Crystal  Space group  System  Method  Electron affinity [eV]
C₇H₈CuIN₂O(001) slab  #2  H termination above H (out of CH), a half layer of C, C (out of CH), 2 H, C and H, from the bulk band edges  r²SCAN+rVV10  2.13